{"formula": "chalcopyrite silver thioaluminate", "case": "Ni(Al) center, 1 in 10", "measured": "undoped AgAlS2 (chalcopyrite, I-42d): band gap 3.13 eV", "xc": "DD-r²SCANH", "remark": "doubtful", "calculated largest energy gap near the Fermi level [eV]": 1.779}